Q: What does r2SCAN meta-GGA give for GaYCu₂Se₄ [I4̄2m]?
A: The calculated density is 5.198 g/cm^3, the mean nearest-neighbour (NN) spacing is 2.464 Å, the lattice parameter a is 5.959 Å, the lattice parameter c is 10.83 Å and the mean Y-site bond distance (CN = 4) is 2.747 Å.

Task: estimate the r2SCAN meta-GGA result for CdZnCsBO₃Cl₂ [R3].
Answer: calculated density 3.252 g/cm^3, mean nearest-neighbour (NN) spacing 1.978 Å, lattice parameter a 5.138 Å, lattice parameter c 29.50 Å, mean Zn–neighbor distance (3 nearest neighbors) 1.947 Å and mean Cd–neighbor distance (3 nearest neighbors) 2.182 Å

Q: What does r2SCAN meta-GGA give for NbSiC [P4/nmm]?
A: The calculated density is 6.190 g/cm^3, the mean nearest-neighbour (NN) spacing is 1.962 Å, the lattice parameter a is 3.258 Å, the lattice parameter c is 6.722 Å and the mean distance between the Si site and its first-shell neighbors is 1.868 Å.

Task: estimate the r2SCAN+D3(BJ) result for AgC₂Se₂O₆F₆ [P1̄].
Answer: calculated density 3.272 g/cm^3, mean nearest-neighbour (NN) spacing 1.517 Å, lattice parameter a 5.063 Å, unit-cell edge length b 5.177 Å, lattice parameter c 11.21 Å and mean Se–neighbor distance (3 nearest neighbors) 1.636 Å

Q: What does r2SCAN meta-GGA give for nickel digermanide [Pnnm]?
A: The calculated density is 7.369 g/cm^3, the mean nearest-neighbour (NN) spacing is 2.391 Å, the lattice parameter a is 5.680 Å, the unit-cell edge length b is 5.821 Å, the lattice parameter c is 2.780 Å and the mean Ni-site bond distance (CN = 6) is 2.398 Å.

Task: estimate the HSE06 hybrid DFT result for LiCu2VSe4 [P-42m].
Answer: calculated density 4.207 g/cm^3, mean nearest-neighbour (NN) spacing 2.363 Å, lattice parameter a 5.627 Å, lattice parameter c 6.243 Å and mean Li-site bond distance (CN = 4) 2.559 Å

Task: estimate the r2SCAN meta-GGA result for Sn₂NaRbCl₆ [R3].
Answer: calculated density 2.845 g/cm^3, mean nearest-neighbour (NN) spacing 2.682 Å, lattice parameter a 7.797 Å, lattice parameter c 18.57 Å and mean Rb-site bond distance (CN = 6) 3.291 Å

Q: What does HSE06 hybrid DFT give for Al₂AsSbO₈ [Cmmm]?
A: The calculated density is 5.510 g/cm^3, the mean nearest-neighbour (NN) spacing is 1.859 Å, the lattice parameter a is 6.140 Å, the unit-cell edge length b is 6.383 Å, the lattice parameter c is 5.824 Å and the mean As-site bond distance (CN = 6) is 1.836 Å.